| crystal | space group | system | theory | remark | result |
|---|---|---|---|---|---|
| FeCoSn4 | I422 | - | HSE06 | - | density of states within about 0.4 eV of the Fermi level 0.331 states/eV per atom; spin polarisation near the Fermi level 6.69 %; largest spin moment on one atom 2.975 μB |
| Ga4AlP2N2Sb | Imm2 | - | r2SCAN-L | - | density of states within about 0.4 eV of the Fermi level 0.093 states/eV per atom |
| Mg4Mn4Si3Ge | I4mm | - | LDA | not the ground state | density of states within about 0.4 eV of the Fermi level 0.601 states/eV per atom; spin polarisation near the Fermi level -5.30 %; largest spin moment on one atom 1.583 μB |
| Ni2PtFe | P4/mmm | - | PBEsol | - | density of states within about 0.4 eV of the Fermi level 0.933 states/eV per atom; spin polarisation near the Fermi level -52.22 %; highest zone-centre vibration of the computed cell 277.2 cm⁻¹; largest spin moment on one atom 3.026 μB; energy of mixing from Ni3Fe and Pt3Fe in the Pm-3m structure -40.15 meV/atom |
| Sc2TiMgN | P4/mmm | - | r2SCAN+D3(BJ) | - | density of states within about 0.4 eV of the Fermi level 0.662 states/eV per atom |
| Ca2Ag5AuGa4 | Immm | - | r2SCAN+SOC | - | density of states within about 0.4 eV of the Fermi level 0.339 states/eV per atom; energy of mixing from CaAg3Ga2 and CaAu3Ga2 in the Cmmm structure -5.523 meV/atom |
| Ca2Mg4Pd3Pt | Amm2 | - | r2SCAN+SOC | - | density of states within about 0.4 eV of the Fermi level 0.350 states/eV per atom |
| HfGeSe4 | I41/a | -1.2% axial strain in the [100] direction | PBEsol | - | density of states within about 0.4 eV of the Fermi level 0.274 states/eV per atom; energy relative to the unstrained cell 0.881 meV/atom; uniaxial stress, positive in tension -1.075 GPa |
| ScTi2Co3 | P4/mmm | - | BLYP+SOC | - | density of states within about 0.4 eV of the Fermi level 1.006 states/eV per atom |
| MnIr3 | P4/mmm | biaxial ε∥ = +2.25%, (110) plane | r2SCAN | not the ground state | density of states within about 0.4 eV of the Fermi level 0.963 states/eV per atom; highest zone-centre vibration of the computed cell 225.9 cm⁻¹; largest spin moment on one atom 3.599 μB; energy relative to the unstrained cell 25.03 meV/atom; mean in-plane stress, positive in tension 12.18 GPa |
| Hf2TaMoS4Se4 | C2/m | - | HSE06+D3(BJ) | not the ground state | density of states within about 0.4 eV of the Fermi level 0.096 states/eV per atom; spin polarisation near the Fermi level 11.43 %; largest spin moment on one atom 2.023 μB |
| fluorite-type NiSi2 | - | - | r2SCAN+rVV10 | - | density of states within about 0.4 eV of the Fermi level 0.267 states/eV per atom |
| RuIr3 | Pm-3m | - | r2SCAN | - | density of states within about 0.4 eV of the Fermi level 0.892 states/eV per atom; highest zone-centre vibration of the computed cell 239.8 cm⁻¹ |
| Rh3Sn | Fmmm | - | SCAN+rVV10 | - | density of states within about 0.4 eV of the Fermi level 1.025 states/eV per atom |
| L12 TiIr3 | Pm-3m | - | r2SCAN | - | density of states within about 0.4 eV of the Fermi level 0.698 states/eV per atom |
| Ti2Mo2Se5Te3 | P3m1 | - | SCAN | - | density of states within about 0.4 eV of the Fermi level 0.311 states/eV per atom |